Calculated properties

## cubic diamond (C), substitutional F dopant, q = -1, 2 unpaired spins
r2SCAN meta-GGA results
displacement of F from the lattice site: 0.47 Å